First-principles data

PdPt2Ca3Sr (space group R-3m), R-3m order with 25% unlike pairs by HISS (remark: doubtful: it includes the strain energy of another functional's geometry) → energy difference ΔE with respect to the R3m arrangement having 50% dissimilar-atom pairs 12.73 meV per atom
GaZn3Y3La (space group R-3m), R-3m order with 25% unlike pairs by SevenNet-0 (machine-learned potential) → energy difference ΔE with respect to the R3m arrangement having 50% dissimilar-atom pairs 1.900 meV per atom